Computed values

crystal; case; theory; remark; result
HCOOH* → COOH* + H* on Cp-precovered Ir(211) (1.6 Cp/nm²); 1.82 nm² of surface per periodic cell; harmonic transition-state theory on rev-vdW-DF2; this method missed its lab check on clean surfaces' barriers; "log10 of the forward rate constant in s⁻¹ (200 °C) 11.3; log10 of the forward rate constant in s⁻¹ (300 °C) 11.5; log10 of the forward rate constant in s⁻¹ (400 °C) 11.6; log10 of the backward rate constant in s⁻¹ (300 °C, per site at unit coverages) 1.4"
reaction Ru(C2H5)Cp(CO)2* + O* → Ru(C2H5)Cp(CO)* + CO2* on Ru(10-11); -; harmonic transition-state theory on optB88-vdW//rev-vdW-DF2; "the same calculation in rev-vdW-DF2 missed its lab check on barriers; the saddle is only one stage's, and another may be higher; the barrier may be far too high, as the path may not begin at the reactant's lowest pose; DFT didn't follow the whole path"; "log10 of the forward rate constant in s⁻¹ (200 °C, per site at unit coverages) -3.3; log10 of the forward rate constant in s⁻¹ (300 °C, per site at unit coverages) -0.5; log10 of the forward rate constant in s⁻¹ (400 °C, per site at unit coverages) 1.5"
elementary step CCHCH2CHCCH2CH2CO* + * → CCHCH2CHCCHCH2CO* + H* on Pt(111); -; harmonic transition-state theory on optB88-vdW//rev-vdW-DF2; the same calculation in rev-vdW-DF2 missed its lab check on barriers; "log10 of the forward rate constant in s⁻¹ (200 °C) 2.6; log10 of the forward rate constant in s⁻¹ (300 °C) 4.4; log10 of the forward rate constant in s⁻¹ (400 °C) 5.8; log10 of the backward rate constant in s⁻¹ (300 °C, per site at unit coverages) 4.2"
reaction Al(C2H5)(EtCp)* → Al(C2H5)* + (EtCp)* on Al/Ru-terminated RuAl(110); -; harmonic transition-state theory on RPBE//rev-vdW-DF2; an adsorbate's ring lies on the surface, and has nearly left its metal; "log10 of the forward rate constant in s⁻¹ (200 °C) 11.1; log10 of the forward rate constant in s⁻¹ (300 °C) 11.5; log10 of the forward rate constant in s⁻¹ (400 °C) 11.8"